Ca32Ti7WN32 (space group P1); r2SCANh (remark: the magnetic order is undecided); highest magnetic moment on any atom 0.05 μ_B; saturation magnetic polarisation Js 0.02 T
AgIr2O6 (space group P-31m); r2SCAN; highest magnetic moment on any atom 0.53 μ_B; saturation magnetic polarisation Js 0.00 T; abs((N_↑ − N_↓)/(N_↑ + N_↓)) at EF 0.00 %; magnetic energy difference ΔE = E_other − EFM (lowest-energy other order) -19 meV per magnetic atom
Hf4N3 (space group R3m); PBEsol (remark: the magnetic order is undecided); highest magnetic moment on any atom 0.08 μ_B; saturation magnetic polarisation Js 0.08 T; abs((N_↑ − N_↓)/(N_↑ + N_↓)) at EF 32 %
NaSmCoWO6 (space group P2_1); r2SCAN+U (remark: 4f moments left out); highest magnetic moment on any atom 2.61 μ_B; saturation magnetic polarisation Js 0.00 T; magnetic energy difference ΔE = E_other − EFM (lowest-energy other order) -3 meV per magnetic atom
Ti5Sb3 (space group Pnma); r2SCAN (remark: the magnetic order is undecided); highest magnetic moment on any atom 0.41 μ_B; saturation magnetic polarisation Js 0.00 T; abs((N_↑ − N_↓)/(N_↑ + N_↓)) at EF 0.00 %
Fe8Al3 (space group R-3m); r2SCAN+rVV10; highest magnetic moment on any atom 2.64 μ_B; saturation magnetic polarisation Js 1.70 T; abs((N_↑ − N_↓)/(N_↑ + N_↓)) at EF 51 %; magnetic energy difference ΔE = E_other − EFM (lowest-energy other order) 39 meV per magnetic atom
NpPd8 (space group I4/mmm); r2SCAN (remark: the magnetic order is undecided); highest magnetic moment on any atom 2.91 μ_B; saturation magnetic polarisation Js 0.00 T; abs((N_↑ − N_↓)/(N_↑ + N_↓)) at EF 0.00 %; magnetic energy difference ΔE = E_other − EFM (lowest-energy other order) -2 meV per magnetic atom
Sn8Ge7MoF48 (space group Fmmm); r2SCAN0 (remark: the magnetic order is undecided); highest magnetic moment on any atom 1.07 μ_B; saturation magnetic polarisation Js 0.02 T
InTi7Si8O28 (space group C2); r2SCAN+U (remark: the magnetic order is undecided); highest magnetic moment on any atom 0.74 μ_B; saturation magnetic polarisation Js 0.02 T
Fe(SeO3)F (space group P21/c); r2SCAN+U; highest magnetic moment on any atom 4.00 μ_B; saturation magnetic polarisation Js 0.00 T; magnetic energy difference ΔE = E_other − EFM (lowest-energy other order) -31 meV per magnetic atom
Y16Hf15AsO56 (space group R-3m); r2SCAN (remark: the magnetic order is undecided); highest magnetic moment on any atom 0.19 μ_B; saturation magnetic polarisation Js 0.01 T
KLiGd2Mo4O16 (space group C2/c); r2SCAN (remark: the magnetic order is undecided); highest magnetic moment on any atom 6.87 μ_B; saturation magnetic polarisation Js 0.00 T; magnetic energy difference ΔE = E_other − EFM (lowest-energy other order) 0.0 meV per magnetic atom